Calculated properties

Calculations on the reaction HCl(g) → HCl(surface, split or whole) on initially bare AlN(10-10) surface at HCl coverage of 9.7 nm⁻² (periodic surface cell, 0.93 nm² in area) with HSE06//r2SCAN+rVV10 (remark: not checked against measurements; a rebuilt layer, which a real surface needn't reach) yield a coverage-averaged reaction energy, 6.5 nm⁻² → this coverage of -0.37 eV.

With rev-vdW-DF2, we obtain for the band of the C-H stretch of CH3 bonded to Si (one mode per cell) at the reacting site after the step SiMe3Cl → SiMe3* + Cl* on clean (-111) facet of m-HfO2 (computational cell 1.3 nm² in area) (remark: the product may have lower forms) an average bond length for the stretching mode of 1.104 Å.

Calculations on an In atom (bonded to 5 O; 3.82 Å from the defect) at an O vacancy holding one H (charge +1; as H on metal; the missing O was bonded to 2 In and 1 Ga; nearest metals Ga at 2.0 Å, In at 2.3 Å, In at 2.7 Å, Zn at 3.7 Å and Ga at 3.8 Å) in amorphous In-Ga-Zn oxide (In:Ga:Zn = 10:1:1) with r2SCAN (remark: such values missed their lab check, which had only other elements; a learned potential made the glass) yield a C_Q(¹¹⁵In) of 238 MHz and an asymmetry parameter η of the electric field gradient tensor of 0.64.

Calculations on an O atom (bonded to 4 In; 3.36 Å from the defect) at interstitial H (charge -1; as H on metal; nearest metals In at 2.0 Å, In at 2.1 Å, In at 2.4 Å, In at 2.8 Å and In at 3.3 Å) in amorphous In2O3 with HSE06 on r2SCAN geometries (remark: such values missed their lab check; a learned potential made the glass; usually not the lowest form at this charge; the sign means little, as η is near 1) yield a ¹⁷O C_Q of 1.38 MHz.

With HSE06, we obtain for Cl on a lattice site in c-silicon (charge 0, spin 1/2, about C1 symmetry, nucleus: Si with 4 Si at 2.35 to 2.36 Å, 6.82 Å from the atom with the most spin) (remark: may be spin-contaminated; rough, as it's sensitive to the k-mesh; the isotropic part lacks core polarization) an isotropic hyperfine constant a(²⁹Si) of -45.0 MHz and an anisotropic part b of the silicon-29 hyperfine interaction (where A∥ = a + 2b) of -3.01 MHz.

Calculations on H interstitial in amorphous InGaZnO4 (cooling rate 270 K/ps) (S3 (168-atom structural model)) with r2SCAN + transition-state theory (remark: a learned potential made the glass; the activation energy is too high, to judge by measurements) yield an Arrhenius pre-exponential of the diffusivity as log10(D_0 in cm²/s), q = +1, T = 100–400 °C of -1.1.

With HSE06+D3(BJ), we obtain for a twofold-coordinated O with a dangling bond (bonded to two Hf) near the a-HfO2/monolayer-WSe2 interface (1.2 Å into the amorphous HfO2 from interface 2, total charge 0, reaction: O-H + H′2 → O-H′ + HH′) (remark: one path at one site in one model; an end point may not be fully relaxed; more than one step, with one saddle converged; not checked against measurements) an E_TS − E_FS of 1.02 eV.

With harmonic transition-state theory on optB88-vdW//rev-vdW-DF2, we obtain for the fragmentation of adsorbed WO2Cl2 into adsorbed WO2Cl and one chlorine adatom on the Si-terminated (112) face of tetragonal WSi2 with silicon predeposited at an areal density of 14.5 atoms/nm² (slab area 1.24 × 10⁻¹⁴ cm² per cell) (remark: the same calculation in rev-vdW-DF2 missed its lab check on clean surfaces' barriers; the surface itself rearranges; the search may have missed a lower arrangement of the layer; may be too fast, as any rise to the separated fragments isn't counted) a log10(k_f/s⁻¹) at 200 °C of 5.0, a log10(k_f/s⁻¹) at 300 °C of 6.2 and a log10(k_f/s⁻¹) at 400 °C of 7.0.

Calculations on the aqueous conversion of [Ca(NH2OH)(OH)(H2O)6]⁺ (dodecahedral, singlet, ligand bound by 1 amine N, protonated at O on N) to [Ca(NH2OH)(OH)(H2O)4]⁺ (octahedral, singlet, ligand bound by 1 amine N, protonated at O on N) (balanced by liquid water; ligand, in any protonation state: hydroxylamine) with PBE0-D3(BJ)/SMD//B3LYP-D4 with no outer waters (remark: not checked against measurements) yield a ΔG° at 25 °C of -14.5 kJ mol⁻¹.

With r2SCAN on HSE06 geometries, we obtain for a complex of a Mg atom occupying an Al lattice site and a Hf atom occupying an Al lattice site in α-alumina in R-3c (charge -1, spin 1/2, about C3 symmetry, nucleus: Al with 6 O at 1.85 to 1.98 Å, 5.07 Å from the atom with the most spin, mean of 3 alike) a quadrupole coupling constant C_Q(²⁷Al) of 2.30 MHz and a spin density integrated over the atom's Voronoi cell of 0.001 electrons.

Calculations on the reaction Si-Si + HCl → Si-Cl + H-Si of one molecule with one Si-Si bond in amorphous SiO_x (x = 1.75) in a supercell of composition Si40O70 (for a typical Si–Si bond of 2.29 Å, with 3 O and 1 Si neighbors on the attacked atom and 3 O and 1 Si on the leaving atom, whose other bonds make angles of 108°, 109° and 111° with this bond) with rev-vdW-DF2 on r2SCAN+rVV10 geometries (remark: not checked against measurements; the glass is a bond-switching model) yield an insertion energy of the intact molecule from the gas phase to a site beside the bond in the empty glass of -0.41 eV.

With r2SCAN ΔSCF, we obtain for an O atom (neighbours In at 2.07 Å (which has 5 O), In at 2.10 Å (5 O), In at 2.12 Å (6 O), Zn at 2.19 Å (4 O)) in a-InZnO (In:Zn = 5:1) (pristine, quenched model 4) (remark: not checked against measurements; a learned potential made the glass) a ΔBE(O 1s) relative to the O mean in the defect-free film of 0.41 eV.

With r2SCAN on HSE06 geometries, we obtain for a W atom occupying a Zr lattice site in monoclinic zirconia in P2_1/c (charge +1, spin 1/2, about C1 symmetry, nucleus: Zr with 7 O at 2.04 to 2.27 Å, 3.33 Å from the atom with the most spin) (remark: hardly checked against measurements for such a metal; the isotropic part lacks core polarization; in a test radical the isotropic part was over 25% off the all-electron value) an anisotropic component (A∥ − A_iso)/2 of the ⁹¹Zr hyperfine tensor of -0.52 MHz.

With DD-PBE0 on r2SCAN geometries, we obtain for interstitial Cr in amorphous InGaZnO4 (E_F = E_g/2 above the VBM) (remark: not checked against measurements; a learned potential made the glass) a lowest-energy charge state of 3 e.

With DD-r2SCAN, we obtain for P on O's site in wurtzite ZnO in P63mc (net spin 1 μB at charge +4 and 0 μB at charge +3) (remark: it has rearranged away from the named sites; one charge is never the lowest (negative U); the same atoms are lower as another defect; an unsure charge correction) a transition level (4+/3+) above E_v of 1.37 eV and a transition level (4+/3+) below E_c of 1.98 eV.

Calculations on a complex of an interstitial O atom and a Mg atom occupying a Si lattice site in 4H-silicon carbide in P6_3mc (4H polytype, charge -2, on the Si site with 4 C at 1.88 to 1.89 Å and the C site with 4 Si at 1.88 to 1.90 Å, atom: Mg with 1 O at 1.89 Å and 4 C at 2.06 to 2.18 Å, part of the defect) with r2SCAN yield a QTAIM atomic charge of Mg in the ground state of 1.58 e.

With r2SCAN-D4//ωB97X-D3(BJ), we obtain for the reactant complex of the gas-phase ligand exchange ZnCl2 + SiH(CH3)3 → ZnHCl + SiCl(CH3)3 (singlet) (remark: not checked against measurements) a ΔH(298 K) relative to separated reactants of -40.5 kJ mol⁻¹.

With G0W0@ωB97X-D3(BJ)//ωB97X-D3(BJ), we obtain for gaseous PCl2 (name: phosphorus dichloride) (remark: not checked against measurements) a negative of the energy of occupied level 1 relative to vacuum, counted from the highest, degenerate levels grouped of 9.0 eV, a negative of the energy of occupied level 2 relative to vacuum, counted from the highest, degenerate levels grouped of 11.3 eV, a negative of the energy of occupied level 3 relative to vacuum, counted from the highest, degenerate levels grouped of 11.7 eV, a negative of the energy of occupied level 4 relative to vacuum, counted from the highest, degenerate levels grouped of 12.1 eV, a negative of the energy of occupied level 5 relative to vacuum, counted from the highest, degenerate levels grouped of 12.7 eV and a negative of the energy of occupied level 6 relative to vacuum, counted from the highest, degenerate levels grouped of 13.3 eV.

With LAK on r2SCAN geometries, we obtain for a Ga atom (bonded to 4 O; 2.57 Å from the defect) at an O vacancy (charge +2; the missing O was bonded to 2 Ga and 1 Zn; nearest metals Ga at 1.7 Å, Ga at 2.0 Å, Zn at 2.3 Å, Ga at 2.6 Å and Ga at 2.7 Å) in a-GaZnO (Ga:Zn = 1:1) (remark: such values missed their lab check; a learned potential made the glass; the sign means little, as η is near 1) a ⁷¹Ga QCC (C_Q) of 27.7 MHz.

With RPBE//rev-vdW-DF2, we obtain for SiBr4* → SiBr3* + Br* on Si-terminated Mo3Si(110) with 11.8 Si/nm² preadsorbed (slab area 1.35 × 10⁻¹⁴ cm² per cell) (remark: the saddle is mainly another motion than the bond's breaking; it binds differently on the clean surface; the clean surface's value is doubtful) a transition-state energy relative to that on the clean surface, both referenced to the gas phase of 0.15 eV.

Calculations on a SnSSe (S-Sn-Se from the bottom) on HfSe2 bilayer in AbC BcA stacking (stacking notation starts at the bottom, capitals mark anions, common in-plane lattice imposed on the layers) with rev-vdW-DF2 (remark: not checked against measurements; sensitive to the choice of valence shells) yield an interlayer sliding energy measured from the AbC AbC registry of 24.30 meV per unit cell and a spacing of the atomic planes bounding the van der Waals gap of 3.064 Å.

Calculations on the step Al(N(CH3)2)L* → AlL* + N(CH3)2* (L = N,N'-dimethylacetamidinate) on Al/Ru-terminated RuAl(110) (Me-amd: N,N'-dimethylacetamidinate) with harmonic transition-state theory on optB88-vdW//rev-vdW-DF2 (remark: the same calculation in rev-vdW-DF2 missed its lab check on barriers) yield a log10(k_f/s⁻¹) at 200 °C of 4.8, a log10(k_f/s⁻¹) at 300 °C of 6.2, a log10(k_f/s⁻¹) at 400 °C of 7.3 and a log10 k_b (s⁻¹ per site, unit coverages) at 300 °C of 9.8.

Calculations on an O atom (bonded to 1 In, 1 Ga and 2 Zn; 2.84 Å from the defect) at interstitial H (charge +1; as a hydroxyl; nearest metals Zn at 2.4 Å, Zn at 2.4 Å, Zn at 2.4 Å, Zn at 2.6 Å and In at 2.7 Å) in amorphous In-Ga-Zn-O (In:Ga:Zn = 1:1:4) with r2SCAN (remark: such values missed their lab check; a learned potential made the glass; includes a lasting rearrangement of the glass) yield a ¹⁷O C_Q of 1.97 MHz and an asymmetry parameter η of the electric field gradient tensor of 0.52.

Calculations on a self-supporting film (orientation (100), thickness 2.94 nm) of Co (cobalt) in Fm-3m (17-layer slab at 300 K, current in the [011] direction, from site projections within atomic spheres) with PBEsol (remark: a lower magnetic state may have been missed) yield a relative contribution of atomic layer 1 from the top to the ballistic conductance of 6.3 %, a relative contribution of atomic layer 2 from the top to the ballistic conductance of 5.5 %, a relative contribution of atomic layer 3 from the top to the ballistic conductance of 5.8 %, a relative contribution of atomic layer 4 from the top to the ballistic conductance of 5.6 %, a relative contribution of atomic layer 5 from the top to the ballistic conductance of 5.9 % and a relative contribution of atomic layer 6 from the top to the ballistic conductance of 5.8 %.

With r2SCAN+rVV10, we obtain for planar-constrained hexagonal h-ZnO with 25% of the cations replaced by Cd (wz (0001) in-plane lattice, ε_∥ = +2%, 1 SQS, Zn36Cd12O48) an ECN(Zn) of 3.4, a mean bond length at Zn sites of 1.929 Å, an ECN(Cd) of 4.3, a mean bond length at Cd sites of 2.170 Å, an ECN(O) of 3.4 and a mean bond length at O sites of 1.970 Å.

With RPBE//rev-vdW-DF2, we obtain for the reaction Ti(CH3CH(CH3)O)3(CH3C(CH3)O)* → Ti(CH3CH(CH3)O)3* + CH3C(CH3)O* on Si/Ti-terminated C54-TiSi2(131) (axes a < b < c) (remark: this method puts whole depositions too far uphill) a reaction energy at infinite separation of the adsorbed species of -1.87 eV.

With r2SCAN with HSE06 band edges, we obtain for an interstitial Mg atom in S3SeZn4 in P-43m (chemically ordered alloy, growth conditions giving the lowest formation energy, Δμ(Mg) = -1.39 eV with respect to elemental Mg) (remark: a lower state may be missing; not checked against measurements) a defect formation energy ΔH_D,q (q = +2, E_F = E_V) of -1.02 eV, a defect formation energy ΔH_D,q (q = +1, E_F = E_V) of 1.42 eV, a defect formation energy ΔH_D,q (q = -1, E_F = E_V) of 7.78 eV, a defect formation energy ΔH_D,q (q = -2, E_F = E_V) of 10.83 eV and a formation energy ΔE_f with the Fermi level at the center of the bandgap of 2.01 eV.

With r2SCAN, we obtain for an O atom (bonded to 3 In and 2 Zn; 2.65 Å from the defect) at an O vacancy holding one H (charge -1; as H on metal; the missing O was bonded to 1 In and 3 Zn; nearest metals In at 1.6 Å, Zn at 2.0 Å, Zn at 2.0 Å, Zn at 2.2 Å and Zn at 3.1 Å) in amorphous In-Ga-Zn-O (In:Ga:Zn = 2:1:3) (remark: not checked against measurements; a learned potential made the glass; it may ionize in a larger cell; metals trap two of the electrons, and in HSE06 such forms are almost never as stable as charge +1; without the cell's charged background, about 0.2 eV higher per unit of positive charge; with the core hole its sign may differ) an initial-state contribution to the O 1s binding energy shift from the average over O atoms in the defect-free film of -0.19 eV and an initial-state ΔBE(O 1s) vs. the same atom without the defect of 0.21 eV.

With LAK with a full core hole on r2SCAN geometries, we obtain for the O atom (of those within 4 Å) whose 1s level changes most at an O vacancy (charge +2) in amorphous Ga2O3 (remark: such values missed their lab check; a learned potential made the glass; some sites aren't minima in HSE06; some sites include a lasting rearrangement of the glass) an E_onset(defect) − E_onset(defect-free) for the O K edge of the same atom, averaged over 39 sites of -0.04 eV, a lowest value over 39 sites of the oxygen K-edge X-ray absorption onset shift, referenced to the same atom without the defect of -2.58 eV, a shift in the O K-edge onset energy relative to the same atom in the defect-free structure, highest value among 39 sites of 0.95 eV, a 1σ scatter of the energy shift of the O K-edge XAS onset over 39 sites of 0.62 eV, an O K-edge XAS onset shift versus the same atom in the defect-free cell, averaged over 34 sites with 3 Ga neighbours of 0.09 eV and an O K-edge XAS onset shift versus the same atom in the defect-free cell, averaged over 3 sites with 4 Ga neighbours of -0.45 eV.

With rev-vdW-DF2//r2SCAN+rVV10, we obtain for the reaction O-InMe2* + OH → O-InMe(OH)* + Me (ligand's substitution by a radical; following O-H* + InMe3 → O-InMe2* + CH4; the grafted In is bonded to one O and one OH of the surface) on α-cristobalite SiO2(101) surface with 4.9 single silanol groups/nm² (simulation box cross-sectional area: 1.63 nm2) (remark: not checked against measurements; an electron probably moves, or a bond changes, on adsorption; the surface has already gained unpaired spins) an adsorption energy prior to reaction (negative values indicate binding) of -1.60 eV.

Calculations on one Kr atom in a-Al2SiO5 (most favorable site in one cell, center to nearest glass atom 2.55 Å before insertion, shortest contact after insertion 2.76 Å for Kr–O) with PBE0-D3(BJ) on r2SCAN+rVV10 geometries (remark: not checked against measurements; a learned potential made the glass; bonds of the glass change; counted from a lower form of the glass) yield a solution energy (relative to the free gas, negative if bound) of 1.20 eV.

With r2SCAN, we obtain for an O atom (bonded to 3 In and 1 Ga at 1.86 to 2.50 Å) in a-InGaO (In:Ga = 3:1) (pristine, quenched model 7) (remark: such values missed their lab check; a learned potential made the glass; the sign means little, as η is near 1) a ¹⁷O C_Q of -3.12 MHz and an asymmetry parameter η of the electric field gradient tensor of 0.91.